DFT results

ωB97X-D3(BJ) predicts that the transition state of the gas-phase silylation Ir(MeCp)(cod) + SiH4 → Ir(SiH3)(cod) + MeCpH (singlet path, step 1 of 2; MeCpH: 1-methylcyclopentadiene, cod: 1,5-cyclooctadiene) has an imaginary frequency ν‡ (absolute value) of 171 cm⁻¹ and a Σq_Hirshfeld (atoms of reactant 1) of 0.03 e.
ωB97X-D3(BJ) predicts that the transition state for the oxidative addition reaction Ir(CH$_{2}$CHCH$_{2}$)(CO)$_{2}$ + H$_{2}$ → IrH$_{2}$(CH$_{2}$CHCH$_{2}$)(CO)$_{2}$ in the gas phase (singlet PES, step 1/2) has an imaginary frequency ν‡ (absolute value) of 203 cm⁻¹ and a Σq_Hirshfeld (atoms of reactant 1) of -0.04 e.
ωB97X-D3(BJ) gives the WOF$_{4}$ + SiH$_{4}$ → WH(SiH$_{3}$O)F$_{4}$ addition transition state in the gas phase (along the singlet reaction coordinate) an imaginary frequency ν‡ (absolute value) of 349 cm⁻¹, a bond length d_W–Si of the additional bond between the two reacting species of 2.88 Å, a Mayer bond order of the additional W–Si bond between the two reactants of 0.25 and a Σq_Hirshfeld (atoms of reactant 1) of -0.08 e.
ωB97X-D3(BJ) predicts that the transition state of the gas-phase reaction CH3CH2SH + Si(OCH3)(OSiH3)3 → CH3OH + Si(OSiH3)3(SCH2CH3) (singlet path; second reactant: a molecular model of a methoxy group; surface modeled: silica) has an imaginary frequency ν‡ (absolute value) of 744 cm⁻¹ and a Σq_Hirshfeld (atoms of reactant 1) of 0.05 e.